Calculations on orthorhombic Y2InSn [Amm2] with r2SCAN yield an electrons per atom (filled shells, Y 4d) of 2.0, a band centre from the Fermi level (filled shells, Y 4d) of -1.66 eV, an electrons per atom (filled shells, In 5s) of 1.2, a band centre from the Fermi level (filled shells, In 5s) of -5.67 eV, an electrons per atom (filled shells, In 5p) of 2.4 and a band centre from the Fermi level (filled shells, In 5p) of -2.05 eV.
With r2SCAN+rVV10, we obtain for triclinic C10H15Cl2N3Zn [P-1] a volume of 10 Å³ per atom.